Simulation summary

Task: estimate the rev-vdW-DF2//r²SCAN+rVV10 result for SiMe3Cl adsorbed on bare β-Si3N4(10-10) (coverage 0.76 per nm², reacted: split into SiC3H9 (on N) and Cl (on Si), 1 Si-Cl bond opened) (remark: not checked against measurements; other products may be lower).
Answer: adsorption energy with surface reaction, referenced to the gas-phase molecule (exothermic negative) -3.63 eV